DFT results

Q: What does r²SCAN give for the (12-1) surface plane of Co5Ni2Pt5 (space group #2)?
A: The work function Φ is 5.0 eV.

Task: estimate the GGA-PBEsol result for Ba13Au14Bi14 (space group #147) (compare: mixture).
Answer: PBEsol equilibrium volume 32.48 Å3/atom and E_f (PBEsol) -0.736 eV/atom

Task: estimate the r2SCAN+rVV10 result for ordered YbTe0.8S0.2 (space group #166).
Answer: shear modulus of elasticity 36 GPa and Young's modulus E 86 GPa

Q: What does GGA-PBEsol give for the (01-12) surface of NiGaSn (space group R-3m) (no spin)?
A: The surface energy σ is 0.9 J/m².

Q: What does r²SCAN give for the (112) surface plane of NiSn3As4 (space group #121) (remark: on the NiSn3 side of (112), next to Ni)?
A: The DFT-r2SCAN energy of side-by-side H2 dissociation products is 0.32 eV.

Task: estimate the r²SCAN result for SrRu2O6 (space group #162).
Answer: net spin moment 0.0 μ_B/atom

Q: What does HSE06 give for La9Si6O26 (space group #143)?
A: The calculated energy band gap is 1.7 eV.

Q: What does r²SCAN give for CuZnSc2GaO6 (space group #12)?
A: The shear modulus of elasticity is 53 GPa and the Young's modulus E is 144 GPa.

Task: estimate the r2SCAN+rVV10 result for ZnGaAlTeSe3 (space group #1).
Answer: V/N 25 Å3/atom

Task: estimate the r2SCAN0 result for Lu5CdSc5SiO18 (space group #7).
Answer: calculated smallest direct gap 5.82 eV

Q: What does GGA-PBEsol give for Zr4TiC5 (space group R-3m)?
A: The formation energy from the elements is -0.9 eV/atom.

Task: estimate the GGA-PBEsol result for CsZr8W44Bi8 (space group #123).
Answer: formation energy from the elements -0.1 eV/atom

Task: estimate the HSE06 result for Hg2CdSe3 (space group Cc).
Answer: calculated energy band gap 0.4 eV

Q: What does r²SCAN give for the (100) surface of L10 FePt (space group P4/mmm)?
A: The work function Φ is 4.5 eV.

Task: estimate the r²SCAN result for Ba3Be2ZnSi3 (space group P-62m).
Answer: average vacancy-set energy 1.68 eV

Task: estimate the HSE06 result for tetragonal LaVO4.
Answer: calculated smallest direct gap 4.70 eV and mass per unit volume 4.64 g/cm^3